RaCo₂N₂ [#140] by r²SCAN (remark: The state that began with all its spins parallel has lost its moments, and lies 4.7 meV per spin above this order in r2SCAN, which is far less than parallel spins do in the model. So its spins don't follow the model, and none of these values can be relied on) -> Curie–Weiss temperature -1260 K
LaFeNiSi₂ [#119] by r²SCAN -> Curie–Weiss temperature 27 K
NbVMn [#74] by r²SCAN -> Curie–Weiss temperature -181 K, magnon bandwidth 1010 meV, maximum magnon velocity 55 km/s, lowest spin-wave speed c_min 36 km/s
Gd₂C₂BrCl [#8] by r²SCAN -> Curie–Weiss temperature -22 K
CuICl₂ [#2] by r²SCAN -> Curie–Weiss temperature 7.2 K
InVO₂ [#12] by r²SCAN -> Curie–Weiss temperature -6.9 K
VAlB [#63] by r²SCAN -> Curie–Weiss temperature 36 K
EuCu₂Ge₂ [#139] by r2SCAN+U -> Curie–Weiss temperature -39 K [experiment: Curie-Weiss temperature = -20 K]